First-principles data

DFT-PBEsol predicts that In6P2Sb3As (Pmm2, no. 25) has an E_mix (ref. In3PAs2 and In3PSb2, both Pmm2) of 13.67 meV/atom.